Calculated properties

| compound | symmetry | system | theory | remark | result |
|---|---|---|---|---|---|
| polar orthorhombic (Pca21) HfO2 with Gd on 6.25% of the cation sites and compensating vacancies on 1.56% of the O sites | - | (111) film at +1% biaxial strain, one quasi-random Hf30Gd2O63 cell, uniform polarization reversal through the tetragonal structure | r2SCAN meta-GGA | the same calculation in r2SCAN+rVV10 missed its lab check; real films switch at far lower fields | intrinsic E_c from the steepest slope of the path (forward) 12.9 MV/cm; intrinsic coercive field for backward switching, from the steepest slope of the energy path 12.0 MV/cm |
| lone Fe adatom at a square-microfaceted A step on Pd(111) | - | - | DFT (PBEsol) | the same calculation in r2SCAN+rVV10 missed its lab check on metal adatoms; one such structure, met by chance | atomic adsorption energy with respect to the isolated atom, once incorporated into or reconstructing the surface -5.611 eV |
| bare monoclinic HfO2(-111) | - | C atom (in C4H10N; bonded to 3 H and C; one of 2 alike) of the adsorbed product of the step SiH2(NEt2)2 → SiH2(NEt2)* + NEt2*, coverage 0.76 per nm² | r2SCAN+rVV10 | the product may have lower forms | C-H bond distance 1.09 Å; C–C bond length 1.53 Å; Δz above the uppermost heavy atom of the adsorbate-free surface 2.7 Å |
| Mg substituting for Ti at the (113) twin boundary in C54 TiSi₂ | - | solute coverage 1.4 nm⁻², axes a < b < c | LAK + Landauer transport | the same calculation in r2SCAN missed its lab check on pure metals' clean boundaries; may not be converged | solute contribution to the specific grain boundary resistance 0.37 fΩ m²; RA product 2.03 fΩ m²; R̄ 55.0 %; Landauer conductance divided by cross-sectional area 0.2717 ×10¹⁵ S/m² |
| Ti5Si3 | P63/mcm | N trapped at a vacancy of Si, N next to 4 Ti, including the vacancy's formation, N taken from N2 gas, removed Si referred to the pure element | RPBE on rescaled r2SCAN geometries | not checked against measurements; a site further from the vacancy may bind it more | solution energy E_sol excluding zero-point energy 1.53 eV; solution energy with zero-point vibrational energy (ZPVE) evaluated at the r2SCAN level 1.51 eV |
| (101)-oriented α-cristobalite SiO₂ with a single-silanol surface concentration of 4.9 × 10¹⁴ cm⁻² | - | C atom (in C3NiO3; bonded to O and Ni; one of 3 alike) of the adsorbed product of the step Ni(CO)4 → Ni(CO)3* + CO, at a coverage of 0.61/nm² | r2SCAN on r2SCAN+rVV10 geometries | the product may have lower forms | Q_Bader of C (ground state) 0.97 e; range (max − min) of C 1s shifts over like atoms in the initial-state approximation 0.20 eV |
| reaction SiH* → H* + Si* on Si-terminated Mo3Si(110) precovered with 4.4 Cl per nm² | - | A = 1.35 nm² | r2SCAN+rVV10//rev-vdW-DF2 | the same calculation in rev-vdW-DF2 missed its lab check on clean surfaces' barriers | activation barrier relative to the adsorbed reactant 0.53 eV; E_a,rev (from separately adsorbed products) 0.22 eV |
| a Si dangling bond (backed by two Si and one O) with added F near the interface of Al-doped HfO2/SiO2 on Si(001) | - | 0.5 Å into the Si from interface 4, the lower (001) face of Si against SiO2 | HSE06 hybrid DFT | one site in one model; the site was built around H, so may be tight; a lower structure may be missing; not checked against measurements | ΔE_pass (molecular F₂ reference, E_F at Si midgap, negative if exothermic) -5.45 eV; energy change on passivation by HF, giving off 1/2 H₂, with the Fermi level at the centre of the silicon band gap (negative if energy is released) -2.54 eV |
| Pt on Ti's site in amorphous Ti35Al15N50 | - | mean over sites | r2SCAN meta-GGA | not checked against measurements; a learned potential made the glass | substitutional defect formation energy (bulk Pt and bulk Ti reservoirs) 3.11 eV |
| tetragonal BaTiO3 | P4mm | interstitial Pd | r2SCAN with HSE06 band edges + a polaron self-interaction correction | the perfect host is probably unstable at 0 K; a lower state may be missing; such peaks were too low in GaN | emission peak energy for radiative hole capture in charge state +1 1.69 eV |
| bare a-Al₂O₃ | - | C atom (in C2H3O2; bonded to 2 O and C) of reacted acetic acid (split into C2H3O2 (on Al) and H (on O)), at a coverage of 0.90/nm² | r2SCAN on r2SCAN+rVV10 geometries | one small patch, and a learned potential made the glass; other products may be lower; less sure, as electrons probably drifted into a level that the hole pulls down | final-state partial charge on C from Bader analysis, including the charge of the core hole 0.45 e; Bader electrons gained by the adsorbate upon core-hole creation (overestimates the charge transfer) 0.16 |
| Ag segregant at the Ta-terminated Rh(111)/WC-type TaN(0001) coincidence interface | - | solute on the most open Rh site, one per 1.00 nm², 16:13 cell match, 13.9° rotation, TaN strain 1.5% and 1.5% | r2SCAN meta-GGA | not checked against measurements; an idealized interface, with no sites tried inside the TaN | segregation energy relative to a substitutional site in bulk Rh (negative = favorable segregation) 0.12 eV |
| C1 N1 Ti2 | I4₁/amd, no. 141 | interstitial lithium diffusion, alloy with an ordered atomic arrangement | optB86b-vdW on r2SCAN geometries | not checked against measurements | E_m along [100] 1.47 eV; migration barrier in all three dimensions 1.55 eV; transition-state solution energy of Li, highest saddle, vs. elemental bulk Li 5.44 eV |
| GaAs(110), with one OH on each top Ga and one H on each top As | - | surface O atom (bonded to Ga, and to W of the adsorbate; 0.1 Å below the adsorbate-free surface's top heavy atom) beside the adsorbed product of the step O-H* + WF6 → O-WF5* + HF, coverage 0.74 per nm² | r2SCAN+rVV10 | the surface is metastable, as it has a lower form; the product may have lower forms | O-Ga bond distance 1.89 Å; oxygen–tungsten bond distance to the adsorbate 1.79 Å |
| clean β-Si₃N₄(0001) surface | - | F atom (bonded to Si; the lower in binding energy of 2 such) of intact adsorbed SiF4, at a coverage of 0.67/nm² | r2SCAN ΔSCF on r2SCAN+rVV10 geometries | its lab check passed, but had no case like this; the surface is metastable, as it has a lower form; partly dissociated, with a bond stretched by over 18%; at best metastable, as a reacted form is lower | BE(F 1s) relative to E_vac of the surface prior to adsorption (single-line experimental calibration) 692.99 eV |
| hexagonal lanthanum oxide | P-3m1, no. 164 | complex of a zirconium substitutional on lanthanum and a fluorine substitutional on oxygen, charge 0, on the O site with 6 La at 2.73 Å, atom: F with 5 La at 2.62 to 2.91 Å, 6 O at 2.95 to 3.20 Å and 1 Zr at 3.34 Å, part of the defect | HSE06 ΔSCF on r2SCAN geometries | such values missed their lab check, which had only other elements | F 1s core-level binding energy shift relative to substitutional F on the O site in charge state +1 -0.46 eV |
| monoclinic Hf₀.₅Zr₀.₅O₂ (P21/c) alloyed with Sr and W at 3.12% and 3.12% of the metal sites, respectively | - | zero stress, one Hf₁₅Zr₁₅SrWO₆₄ special quasirandom structure (SQS) | DFT (PBEsol) | not checked against measurements | min(a_pc, b_pc, c_pc) 5.126 Å; middle pseudocubic lattice parameter 5.205 Å; long-axis lattice parameter of the pseudocubic cell 5.282 Å |
| unsupported 6-cation-layer Hf₀.₅Zr₀.₅O₂ (100) slab cleaved from the antipolar Pbca phase | - | indices based on a 10.0 × 5.2 × 5.1 Å unit cell, layered Hf/Zr ordering, 4 adsorbed H₂O per face, 27 Å² surface cell | PBEsol on r2SCAN+rVV10 geometries | the same calculation in r2SCAN+rVV10 missed its lab check; the bare film is only metastable | average adsorption energy E_ads per H₂O molecule, referenced to the clean slab (negative if favourable) -1.194 eV |
| sphalerite-type Al₀.₆₇Sc₀.₃₃N with 4.17% Zn occupancy of the cation sites and 4.17% O occupancy of the anion sites | - | zero stress, one Al₃₀Sc₁₆Zn₂N₄₆O₂ special quasirandom structure (SQS) | r2SCAN meta-GGA | the same calculation in HSE06 missed its lab check | calculated band gap (counting any defect levels) 3.04 eV |
| reaction of adsorbed AlH₃ with adsorbed CuI to form adsorbed AlH₃I and an adsorbed copper atom on Al/Cu-terminated η2-CuAl(001), with cell axes ordered b < c < a | - | - | harmonic transition-state theory on r2SCAN+rVV10//rev-vdW-DF2 | the same calculation in rev-vdW-DF2 missed its lab check on barriers | lg(k_f/s⁻¹) at 200 °C, site-normalised, unit coverages 3.8; lg(k_f/s⁻¹) at 300 °C, site-normalised, unit coverages 5.2; lg(k_f/s⁻¹) at 400 °C, site-normalised, unit coverages 6.2; base-10 logarithm of the per-site reverse rate constant in s⁻¹ at 300 °C and unit coverages 9.4 |
| Si (silicon) | Fd-3m, no. 227 | Lomer edge dislocation with an Hf interstitial, Burgers vector 1/2⟨110⟩, line along ⟨110⟩, glide plane (001), core structure: 5/7 ring, one defect per 15.4 Å of line | HSE06 on r2SCAN geometries | the same calculation in r2SCAN missed its lab check; may be much too strong, as the cell's other dislocations add to the shear; the crystal between the cell's cores is strongly sheared | segregation energy from the bulk (charge state +1) to the dislocation core (charge state 0), Fermi level at mid-gap, sign chosen so that positive means attraction 1.64 eV; defect–dislocation binding energy for q = +1, positive for attraction 1.40 eV; defect–dislocation binding energy for q = 0, positive for attraction 2.02 eV |
| wurtzite aluminum nitride | - | complex of the nitrogen vacancy and a calcium substitutional on aluminum, charge +1, spin 1/2, about Cs symmetry, nucleus: Ca with 4 N at 2.19 to 2.87 Å, part of the defect, 3.11 Å from the atom with the most spin | PBEsol on HSE06 geometries | - | C_Q(⁴³Ca) -2.65 MHz; spin density integrated over the atom's Voronoi cell 0.158 electrons |
| ferroelectric o-phase (Pca21) ZrO₂ (001) layer between two grounded W (110) contacts | - | 8 cation planes thick, bcc W strained to fit the film, abrupt single-domain model, polarization counted from cubic fluorite, with 1 O removed for each outermost cation at its top interface, polarized away from the top interface | PBEsol on r2SCAN+rVV10 geometries | the same calculation in HSE06 missed its lab check | electron Schottky barrier height with polarization pointing away from the interface 1.05 eV; E_C − E_F at the interface that the polarisation points towards 1.64 eV; p-type Schottky barrier with polarisation pointing away from the interface 2.80 eV; p-type Schottky barrier with polarisation pointing towards the interface 2.22 eV |
| product complex of the gas-phase ligand exchange Hf(N(CH3)2)4 + SiH2I2 → Hf(N(CH3)2)3I + SiH2IN(CH3)2 | - | S = 0 | PBE0-D3(BJ)//ωB97X-D3(BJ) | not checked against measurements | H(298 K) − ΣH(free reactants, 298 K) -142.3 kJ mol⁻¹ |
| Cd1 Mg3 Te4 | P-43m, no. 215 | phosphorus substitutional on cadmium, alloy with an ordered atomic arrangement | DD-RSH-CAM | a charge may not be stable | photoluminescence linewidth at room temperature for recombination of a valence-band hole with the defect in charge state 0 0.53 eV |
| H₃PO₄-assisted hydrolysis of the Si–O bond in the SiO₂ cluster model Si(OH)₃-OSiH₃ in aqueous solution | - | associative attack at 1 molar etchant, with 3 more water molecules included explicitly | ωB97M-V/C-PCM//B3LYP-D4 | this method missed its lab check | common logarithm of the transition-state theory (TST) rate per bond per second in 1 molar etchant at 25 °C -2.2 |
| (Mg, Zr) co-doped layered hexagonal Al₀.₇₅Sc₀.₂₅N with 8.33% Mg and 8.33% Zr on the cation sites, layers held flat | - | zero stress, one Al₂₈Sc₁₂Zr₄Mg₄N₄₈ special quasirandom structure (SQS) | r2SCAN+rVV10 | - | cell volume divided by the number of cation sites 22.43 Å³; axial ratio c/a 1.254 |
| Al₃O₃N with an amorphous structure | - | reaction Al-O + H2 → Al-H + H-O of one molecule with one Al-O bond, at one 1.74 Å bond picked for a low transition state, with the attacked Al bonded to 3 O and 1 N, and the leaving O to 3 Al at angles of 117° and 126° to the bond, at the transition state | r2SCAN+rVV10 | a learned potential made the glass; the attacked bond doesn't fully break | imaginary normal-mode frequency with the remainder of the glass matrix immobilized 595 cm⁻¹; distance between the attacked Al and the leaving O 1.81 Å; Al–H distance (attacked atom to the molecule's attacking atom) 2.09 Å; distance d(H–H) between the molecule's attacking atom and the atom being transferred 1.08 Å; internuclear distance r from the migrating H to the leaving-group O 1.15 Å |
| zinc-blende indium phosphide | - | complex of the phosphorus vacancy and a carbon substitutional on phosphorus, charge 0, C1 symmetry, local vibrational mode: the 2nd highest of 3 | r2SCAN meta-GGA | - | harmonic vibrational frequency 529 cm⁻¹; harmonic frequency calculated in the 64-atom host supercell with one k-point 536 cm⁻¹; harmonic wavenumber ν̃ with the defect's carbon-12 atom replaced by carbon-13 509 cm⁻¹ |
| ferroelectric o-phase (Pca21) Hf₀.₅Zr₀.₅O₂ (001) layer between two grounded Mo (110) contacts | - | film 8 cation planes thick, ordered alloy, bcc Mo coherently strained to the film, abrupt single-domain model, polarization relative to cubic fluorite, Ta for every outermost cation and 1/2 O added per outermost cation at the top interface, polarized away from the top interface | r2SCAN+rVV10 | not checked against measurements | Δ(E_CBM − E_F) at the top interface relative to the stoichiometric termination 0.56 eV |
| O adatom on Cp-covered Ru(10-15) (1.8 Cp nm⁻²) | - | A = 1.69 nm² | RPBE//rev-vdW-DF2 | the same calculation in rev-vdW-DF2 missed its lab check on clean surfaces | reaction energy of formation from gaseous H₂O and gaseous H₂ -0.55 eV |
| glassy In₂O₃ | - | O atom (bonded to 4 In; 3.77 Å from the defect) at interstitial H (charge +1; as a hydroxyl; nearest metals In at 2.4 Å, In at 2.4 Å, In at 2.5 Å, In at 2.7 Å and In at 3.5 Å) | LAK on r2SCAN geometries | such values missed their lab check; a learned potential made the glass; the structure isn't a minimum in HSE06 | oxygen-17 quadrupolar coupling C_Q -0.95 MHz |